Computed values

[r2SCAN+rVV10] wurtzite Zn0.67Mg0.33O:Sc with 8.33% cation-site substitution and 4.17% of cation sites vacant for charge compensation, stress-free, Zn26Mg16Sc4O48 SQS supercell, one configuration, monodomain (remark: functionals disagree widely): e33^clamped-ion = -0.32 C/m², e33^int = 2.87 C/m²
[r2SCAN+rVV10] polar orthorhombic (Pca21) HfO2 with Ba on 6.25% of the cation sites and compensating vacancies on 3.12% of the O sites, (111) film at 0% biaxial strain, one quasi-random Hf30Ba2O62 cell, single domain, axis 1 the long one and 3 along the polarization as counted from fluorite: e33^clamped-ion = 0.53 C/m², e33^int = -2.04 C/m², C33 at fixed internal atomic coordinates = 421 GPa
[r2SCAN+rVV10] polar orthorhombic (Pca21) Hf0.5Zr0.5O2 with Na on 6.25% of the cation sites and compensating vacancies on 4.69% of the O sites, stress-free, one quasi-random Hf15Zr15Na2O61 cell, single domain, axis 1 the long one and 3 along the polarization as counted from fluorite: e33^clamped-ion = 0.47 C/m², e33^int = -1.03 C/m², C33 at fixed internal atomic coordinates = 431 GPa